crystal; method; permanent electric dipole moment (μ) [D]
gaseous Al(N(CH3)2)2(NH2NH); ωB97X-D3(BJ); 2.79